DFT results

LAK on r2SCAN geometries run on amorphous ternary oxide containing indium and gallium in a mole ratio of 1 to 1, O atom (bonded to 3 In and 1 Ga; 3.62 Å from the defect) at interstitial H (charge -1; as H on metal; nearest metals Ga at 1.5 Å, In at 1.9 Å, In at 3.1 Å, Ga at 3.2 Å and Ga at 3.2 Å) (remark: such values missed their lab check; a learned potential made the glass; usually not the lowest form at this charge) finished: quadrupole coupling C_Q of ¹⁷O = 3.32 MHz
rev-vdW-DF2 run on the reaction Ru(CH2C(CH)CH2)(CO)3* → Ru(CO)3* + CH2C(CH)CH2* on Ru(10-15) (remark: this method puts whole depositions too far uphill) finished: reaction energy (each species adsorbed separately) = -0.48 eV
DFT (r2SCAN) run on an interstitial N2 molecule in amorphous In-Ga-Zn oxide (In:Ga:Zn = 1:2:1), charge 0, as an N2 molecule, with N bonded to Zn at 2.36 Å, and N bonded to no metal (remark: a learned potential made the glass) finished: N-N bond length = 1.094 Å, highest harmonic wavenumber of the defect's atoms, with the host held = 2382 cm-1, mean Bader charge of that N = -0.04 e
transition-state theory on ωB97M-V//PBE0-D3(BJ) run on gas-phase reaction ZnCl(NHMe) → ZnHCl + HN=CH2 (remark: not checked against measurements) finished: log10 of the high-pressure rate constant in s⁻¹ (200 °C) = -8.0, log10 of the high-pressure rate constant in s⁻¹ (300 °C) = -4.3, log10 of the high-pressure rate constant in s⁻¹ (400 °C) = -1.8
r2SCAN+rVV10 run on rutile TiO2 with 1 Al for Ti and 1 F for O in 8 formula units, lowest arrangement found, (110) film at -2% biaxial strain, space group Cm, the ideal rutile cell's axes a ≤ b (remark: not checked against measurements) finished: lattice constant a = 4.556 Å, lattice constant b = 4.556 Å, lattice constant c = 2.884 Å, volume per formula unit = 29.90 Å³, largest deviation of a cell angle from 90° = 2.7 degrees
PBEsol ΔSCF on r2SCAN+rVV10 geometries run on a-Al2O3 with OH coverage of 7.2 nm⁻², I atom (bonded to Si; accepting an H bond from O; one of 3 alike) of intact adsorbed SiI4, coverage 0.90 per nm² (remark: its lab check passed, but had no case like this; one small patch, and a learned potential made the glass; the surface is metastable, as it has a lower form; at best metastable, as a reacted form is lower) finished: core-level I 3d5/2 binding energy (from the vacuum level of the adsorbate-free surface, calibrated to one measured line) = 624.40 eV
LAK on r2SCAN geometries run on amorphous ternary oxide containing gallium and zinc in a mole ratio of 1 to 2, H atom (of a hydroxyl; nearest O at 0.967 and 2.49 Å; its O has Zn at 1.89 Å (which has 4 O), Zn at 2.13 Å (6 O)) at interstitial H (charge -1; as a hydroxyl; nearest metals Ga at 2.3 Å, Zn at 2.3 Å, Zn at 2.4 Å, Zn at 2.6 Å and Zn at 2.7 Å) (remark: such values missed their lab check, which had only other elements; a learned potential made the glass; metals trap two of the electrons, and in HSE06 such forms are almost never as stable as charge +1; includes a lasting rearrangement of the glass) finished: quadrupole coupling C_Q of ²H = 0.294 MHz, field-gradient asymmetry η = 0.04
r2SCAN ΔSCF on HSE06 geometries run on Si(001)–SiO2 interface, Si atom (bonded to 1 H at 1.49 Å, 1 O at 1.64 Å and 2 Si at 2.33 Å; 1.2 Å into the Si from the interface) in a stack (remark: atoms' shifts narrowly missed their lab check; one small model of the interface; the frozen core made Si's shifts 12% too large in test molecules) finished: core-level Si 2p binding-energy shift (relative to the mean line inside the Si) = 1.02 eV
hybrid DFT (HSE06) run on an O vacancy near the interface of amorphous Al2O3 on amorphous InGaZnO4, 4.2 Å into the amorphous Al2O3 from interface 2, at a site bonded to 3 Al (remark: one site in one model) finished: net spin moment (charge state +1) = 1 μB, shortest distance across the vacancy, Al-Al (charge state +1) = 2.99 Å, largest Hirshfeld spin of one atom, on Al (charge state +1) = 0.45 μB
r2SCAN-D4//ωB97X-D3(BJ) run on gas-phase dissociative electron attachment e⁻ + Zr(OtBu)3 → Zr(OtBu)2 + OtBu⁻ (remark: not checked against measurements) finished: thermochemical threshold energy at 0 K = 3.46 eV
hybrid DFT (HSE06) run on α-quartz SiO2, Si-site Au (AuSi), charge +1, spin 1, about C1 symmetry, nucleus: O with 1 Si at 1.65 Å and 1 Au at 1.87 Å, 1.87 Å from the atom with the most spin, the lower in isotropic coupling's size of 2 such finished: principal ¹⁷O hyperfine value (smallest in size) = 14.2 MHz, principal ¹⁷O hyperfine value (middle in size) = 17.3 MHz, principal ¹⁷O hyperfine value (largest in size) = -65.7 MHz, core-polarization part of the isotropic ¹⁷O hyperfine coupling = 23.5 MHz
DFT (LDA) run on Al0.83Sc0.17N (wurtzite), La content 12.5% of cation sites, stress-free, one quasi-random Al34Sc8La6N48 cell (remark: the same calculation in r2SCAN+rVV10 missed its lab check) finished: electromechanical coupling kt² = 14.6 %